DFT results

* rhombohedral BaTiO3 in R3m, Sr on Ti's site, in the growth that favours it most, with chemical potentials relative to the elements of -5.06 eV for Sr and -8.9 eV for Ti: r²SCAN with HSE06 band edges + a polaron self-interaction correction (remark: not checked against measurements) formation energy at the VBM for charge state -1 4.50 eV
* O-covered Mo(110) (3.6 O atoms per nm² on the terrace), etch step *MoO + *O → MoO2(g) (the Mo is an adatom, and takes O from the terrace), surface unit cell of 1.12 nm²: r²SCAN+rVV10 (remark: not checked against measurements; the open-shell product is less sure) effective barrier including desorption, defined as the largest rise from any state to a later state 6.60 eV
* pristine Ru(0001) compared to a-HfO2 with a surface OH density of 6.7 per nm², initial uptake of (cyclopentadienyl)tris(dimethylamido)hafnium after the inhibitor N,N-dimethylaniline (100 Pa; a layer with a one-molecule gap in each cell wherever it stays), precursor pressure of 10 Pa: transition-state theory on r²SCAN+rVV10 (no better than guessing on published processes) (remark: this method missed its lab check on sticking probabilities; first steps on ideal surfaces, not a film's selectivity; one patch of a glass that a learned potential made; this approach missed its lab check on selectivity; uptake on Ru(0001) may be too high) log10 of the uptake selectivity for Ru(0001) over HfO2 (ratio of rates) at 150 °C 0.0, log10 of the uptake selectivity for Ru(0001) over HfO2 (ratio of rates) at 250 °C 0.0, log10 of the uptake selectivity for Ru(0001) over HfO2 (ratio of rates) at 350 °C 0.0
* hexagonal gallium nitride, Ta_{Ga}, charge +2, atom: N with 1 Ta at 1.95 Å and 3 Ga at 2.03 Å, 1.9 Å from the defect: HSE06 ΔSCF on r²SCAN geometries (remark: such values missed their lab check) binding-energy shift of the N 1s photoemission peak from its position in the defect-free material 1.36 eV
* clean NiAl(110), surface Ni atom (bonded to 6 Al and 4 Ni, and to Ti of the adsorbate; 0.3 Å below the adsorbate-free surface's top heavy atom) beside intact adsorbed Ti(OMe)4, surface concentration Γ = 1.08 nm⁻²: r²SCAN+rVV10 shortest Ni–Al bond 2.34 angstrom, largest bond length d(Ni–Al) 2.61 angstrom, length of the shortest nickel–nickel bond 2.69 angstrom, maximum bond distance r_max(Ni–Ni) 3.06 angstrom, Ni–Ti(ads) bond length 2.29 angstrom
* monoclinic (P21/c) ZrO2 with Fe on 18.8% of the cation sites and compensating vacancies on 4.69% of the O sites, stress-free, one quasi-random Zr26Fe6O61 cell: DFT-r2SCAN (remark: not checked against measurements; an electronic state is unsure) shortest cell edge in the pseudocubic setting 5.144 angstrom, intermediate pseudocubic lattice parameter 5.158 angstrom, longest pseudocubic lattice constant 5.316 angstrom
* dissociative electron attachment to gas-phase GaHBr yielding H⁻ and GaBr: CCSD(T)//ωB97X-D3(BJ) (remark: not checked against measurements) reaction threshold energy from thermochemistry at 0 K 0.24 eV
* NH2/NH3-terminated AlN(0001), with NH2 on 3/4 and NH3 on 1/4 of the topmost Al atoms, reaction N-H* + RuCpEt(CO)2 → N-Ru(C5H5)(CO)2* + C2H6 (RuCpEt(CO)2 = dicarbonyl(cyclopentadienyl)(ethyl)ruthenium), lateral cell area 1.00 nm², under 10 Pa of gas: transition-state theory on r²SCAN+rVV10 (remark: this method missed its lab check on sticking probabilities; a lower path may exist; the polar slab has an unscreened field; with estimated vibrations) log10 of the net turnover frequency in s⁻¹ at 150 °C, neglecting competing reactions -26.5, log10 of the net turnover frequency in s⁻¹ at 250 °C, neglecting competing reactions -21.5, log10 of the net turnover frequency in s⁻¹ at 350 °C, neglecting competing reactions -18.0, log10 of the net turnover frequency in s⁻¹ at 450 °C, neglecting competing reactions -15.5
* monoclinic hafnium oxide, Rh_{i}, charge -1, atom: O with 1 Rh at 2.02 Å and 3 Hf at 2.10 to 2.19 Å, 2.0 Å from the defect: HSE06 ΔSCF on r²SCAN geometries (remark: such values missed their lab check) ΔEB(O 1s) relative to the same site in the perfect lattice 0.24 eV, O 1s binding energy minus its site-averaged value in the defect-free lattice -0.02 eV
* Si(100)-(2×1), with one H on each dimer atom, reaction Si-H* + HfCp(OMe)3 → Si-Hf(C5H5)(OMe)2* + MeOH (HfCp(OMe)3 = (cyclopentadienyl)trimethoxohafnium), 1.18 nm² cell: ωB97M-V//r²SCAN+rVV10 (remark: not checked against measurements) adsorbed-product state energy with respect to the isolated reactants 0.06 eV, overall reaction energy, separated reactants to separated products 0.47 eV, desorption energy E_des of the gas-phase product 0.41 eV
* adsorbate layer of CO on NbSi2(10-12) with Si termination, 1.53 nm² surface supercell: rev-vdW-DF2 (remark: not checked against measurements) coverage-averaged adsorption energy at 9.8/nm², per adsorbate, negative when stable -0.95 eV, coverage-averaged adsorption energy at 11.7/nm², per adsorbate, negative when stable -0.81 eV
* monoclinic ZrO2 (P21/c) alloyed with Ce at 9.38% of the metal sites, zero stress, one Zr29Ce3O64 special quasirandom structure (SQS): DFT (LDA) (remark: not checked against measurements) energy relative to the polar orthorhombic Pca2_1 phase -17.9 meV per formula unit
* dinickel silicide in No. 62, vacancies created by randomly removing Ni atoms, 18% of Ni sites, equivalent to 12.0 per 100 total lattice sites: LDA on PBEsol geometries g(EF), electronic density of states per atom at the Fermi level 0.44 states/(eV atom)
* phosphorus-doped 4H-SiC (P6_3mc) with [P_Si] = 3.8×10²⁰ cm⁻³ (0.781% of that sublattice), neutral dopant in a periodic supercell, quasi-cubic site with 4 C neighbors, undoped r2SCAN lattice parameters, 3m site symmetry, without SOC: DFT-r2SCAN (remark: not checked against measurements; another form is close in energy, and other methods may prefer it) EF relative to the CB edge 0.208 eV
* second transition state in the aqueous cleavage of the B-F bond of [B(OH)3-F]⁻ by water (helped by HF), 3 further explicit waters, etchant at 1 mol/L, dissociative path; at this point: 2 H transfers: ωB97M-V/SMD//B3LYP-D4 IAO net charge q(B) of the central atom 0.96 e, intrinsic atomic orbital (IAO) charge of the departing fluorine -0.70 e
* IGZO in No. 10, Ga_{Zn}-Li_{Zn} complex, net charge 0, row-wise ordering of Ga and Zn atoms: DFT-r2SCAN (remark: such values missed their lab check, which had only other elements) initial-state shift in Ga 2p core-electron binding energy (ΔCEBE) from its perfect-crystal value, for a single atom 1.6 Å from the defect center 0.18 eV, average initial-state Ga 2p core-level shift (CLS, binding-energy scale) from pristine bulk for 2 atoms in the shell 2.8 Å from the defect center, lower in value of the shell's 2 environments -0.04 eV, mean Ga 2p BE shift vs. defect-free bulk in the initial-state approximation (2 atoms 2.8 Å from the defect centre, higher-valued of 2 groups at this distance) 0.15 eV, ΔEB(Zn 2p) relative to the perfect crystal (initial state, mean of 2 atoms 3.6 Å from the defect centre) -0.05 eV